Calculated properties

| compound | symmetry | system | method | remark | result |
|---|---|---|---|---|---|
| SiSeS | P21/c | Al on Si's site | HSE06 | - | transition level ε(0/+) measured from the VBM 0.55 eV; transition level ε(0/+) measured down from the CBM 3.15 eV; transition level ε(−/0) measured from the VBM 0.80 eV; transition level ε(−/0) measured down from the CBM 2.90 eV |
| KNaNdTaO5 | P4/nmm | Ba on K's site | DD-RSH-CAM | further charges may be stable; 4f levels left out | transition level ε(0/+) measured from the VBM 6.05 eV; transition level ε(0/+) measured down from the CBM 0.76 eV |
| Be2Ge2AsP3 | C2 | Li on Be's site | r²SCAN with HSE06 band edges | - | transition level ε(−/0) measured from the VBM 0.04 eV; transition level ε(−/0) measured down from the CBM 1.45 eV |
| tetragonal Ga2SbP | I-42d | H_i | HSE06 | - | transition level ε(−/+) measured from the VBM 0.86 eV; transition level ε(−/+) measured down from the CBM 0.73 eV |
| defect chalcopyrite CdAl2Te4 | - | Al_i | HSE06 | further charges may be stable | transition level ε(2+/3+) measured from the VBM 1.46 eV; transition level ε(2+/3+) measured down from the CBM 1.12 eV; transition level ε(+/2+) measured from the VBM 1.49 eV; transition level ε(+/2+) measured down from the CBM 1.09 eV; transition level ε(0/+) measured from the VBM 2.54 eV; transition level ε(0/+) measured down from the CBM 0.04 eV |
| alpha-Al2O3 | R-3c | (v_Al + La_Al) complex | PBE0 | La_Al–v_Al(+2) can rearrange into a lower defect; the host may rearrange around La_Al–v_Al(+2); La_Al–v_Al(0) can rearrange into a lower defect; the host may rearrange around La_Al–v_Al(0); La_Al–v_Al can rearrange into a lower defect | transition level ε(0/2+) measured from the VBM 0.91 eV |
| CdZnSe2 | I-42d | In on Cd's site | r²SCAN+rVV10 with HSE06 band edges | - | transition level ε(0/+) measured from the VBM 1.88 eV; transition level ε(0/+) measured down from the CBM 0.02 eV |
| BaSi(PO4)2 | C2/m | interstitial H | HSE06 | - | transition level ε(−/+) measured from the VBM 4.51 eV; transition level ε(−/+) measured down from the CBM 2.88 eV |
| orthorhombic Y2ZnS4 | Pnma | Zn_Y, on the 4a site, fractional coordinates 0, 0, 0 | r²SCAN with HSE06 band edges | - | transition level ε(0/3+) measured from the VBM 0.58 eV; transition level ε(0/3+) measured down from the CBM 2.80 eV; transition level ε(−/0) measured from the VBM 0.72 eV; transition level ε(−/0) measured down from the CBM 2.66 eV |
| monoclinic HfO2 | P21/c | (S_O + N_O) complex | HSE06 | a level of N_O–S_O may be missing | transition level ε(−/+) measured from the VBM 2.92 eV; transition level ε(−/+) measured down from the CBM 2.77 eV |
| triclinic Cd(CH4N2S)2(SCN)2·2H2O | P-1 | v_N, Wyckoff site 2i, x = 0.31, y = 0.15, z = 0.08 | r²SCAN+rVV10 with HSE06 band edges | - | transition level ε(0/+) measured from the VBM 2.40 eV; transition level ε(0/+) measured down from the CBM 2.33 eV; transition level ε(−/0) measured from the VBM 2.69 eV; transition level ε(−/0) measured down from the CBM 2.04 eV; transition level ε(2−/−) measured from the VBM 3.30 eV; transition level ε(2−/−) measured down from the CBM 1.43 eV |
| monoclinic Y4Al2O9 | - | Mg_Al, 4e site (0.09, 0.68, 0.38) | DD-RSH-CAM | further charges may be stable | transition level ε(−/+) measured from the VBM 2.28 eV; transition level ε(−/+) measured down from the CBM 5.47 eV |
| Te2O5 | P21 | F on O's site, site 2a at 0.12 0.35 0.49 | r²SCAN with HSE06 band edges | - | transition level ε(−/+) measured from the VBM 2.60 eV; transition level ε(−/+) measured down from the CBM 0.56 eV |
| monoclinic Ca3Ge2As4 | P21/c | C_As, 4e site (0.03, 0.69, 0.22) | r²SCAN with HSE06 band edges | - | transition level ε(−/0) measured from the VBM 0.03 eV; transition level ε(−/0) measured down from the CBM 1.19 eV |
| Zn3BeSe4 | P-43m | Li on Be's site | HSE06 | further charges may be stable | transition level ε(−/0) measured from the VBM 0.15 eV; transition level ε(−/0) measured down from the CBM 2.84 eV |
| LaSiP3 | P21/c | O on P's site, site 4e at 0.32 0.71 0.74 | r²SCAN with HSE06 band edges | further charges may be stable | transition level ε(−/+) measured from the VBM 1.17 eV; transition level ε(−/+) measured down from the CBM 0.10 eV |